First-principles data

TiVW2N2 (C2221), -1% biaxial strain in the (001) plane by r2SCAN => maximum first-shell bond length around tungsten 2.134 Å, lattice strain perpendicular to the (001) planes 0.679 %
SnWO5 (No. 6), -3.6% uniaxial strain along [001] by PBE => maximum first-shell bond length around tungsten 2.048 Å, mean transverse normal strain 0.545 %
W3MoS8 (No. 44), -1.5% uniaxial strain along [100] by PBE+D3(BJ) => maximum first-shell bond length around tungsten 2.411 Å, mean transverse normal strain 0.251 %
WNb6 (No. 69), +1.2% uniaxial strain along [100] by PBEsol => maximum first-shell bond length around tungsten 2.788 Å, mean transverse normal strain -0.387 %
W3Mo2Si10 (No. 12), +3% uniaxial strain along [010] by PBEsol => maximum first-shell bond length around tungsten 2.629 Å, mean transverse normal strain -0.564 %
NbWO4 (No. 65), at 2 GPa by PBE => maximum first-shell bond length around tungsten 2.045 Å, relative change in volume ΔV/V_0 -0.764 %
W2MoReTe8 (No. 6), -0.8% uniaxial strain along [100] by PBE+D3(BJ) => maximum first-shell bond length around tungsten 2.832 Å, mean transverse normal strain 0.288 %
WMo (No. 74) by PBEsol => maximum first-shell bond length around tungsten 2.723 Å
HfWO4 (No. 65) by r2SCAN => maximum first-shell bond length around tungsten 2.059 Å
WMoSi4 (C2/m), +1% biaxial strain in the (001) plane by PBEsol => maximum first-shell bond length around tungsten 2.639 Å, lattice strain perpendicular to the (001) planes -0.456 %
Nb2WMo (P2/m), -1.2% biaxial strain in the (100) plane by LDA => maximum first-shell bond length around tungsten 2.792 Å, lattice strain perpendicular to the (100) planes 1.636 %
TaWMo2Se8 (No. 25), +1.2% biaxial strain in the (010) plane by PBE+D3(BJ) => maximum first-shell bond length around tungsten 2.548 Å, lattice strain perpendicular to the (010) planes -0.429 %
WGeSi (Cmcm), -1.6% uniaxial strain along [100] by LDA => maximum first-shell bond length around tungsten 2.712 Å, mean transverse normal strain 0.245 %
CuGaW2O8 (No. 3), -1.5% biaxial strain in the (001) plane by PBEsol => maximum first-shell bond length around tungsten 2.034 Å, lattice strain perpendicular to the (001) planes 1.283 %
WSTe (No. 6), -2% uniaxial strain along [010] by r2SCAN+D3(BJ) => maximum first-shell bond length around tungsten 2.905 Å, mean transverse normal strain 0.609 %
W2MoS5Se (No. 8), -1% uniaxial strain along [010] by PBE+D3(BJ) => maximum first-shell bond length around tungsten 2.523 Å, mean transverse normal strain 0.206 %